crystal  case  functional  Zn-N distance (bond that the reaction forms) [Å]  Zn-N Mayer bond order (bond that the reaction forms)
product complex of the gas-phase ligand exchange Rh(Me-amd)(CO)2 + Zn(C2H5)2 → Rh(C2H5)(CO)2 + Zn(Me-amd)(C2H5)  singlet; Me-amd: N,N'-dimethylacetamidinate  ωB97X-D3(BJ)  1.96  0.69